Simulation summary

- Ge11Si5 (P3m1), neutral Ge vacancy (site 7 of 11), periodic cell with 48 atoms: r2SCAN meta-GGA average outward displacement of the defect's nearest neighbors -0.392 Å, maximum displacement of a host atom from its unrelaxed position 0.406 Å
- CdHgZn6Te8 (Cm), neutral Te vacancy (site 2 of 8), 32-atom cell: HSE06 hybrid DFT average outward displacement of the defect's nearest neighbors -0.037 Å, maximum displacement of a host atom from its unrelaxed position 1.319 Å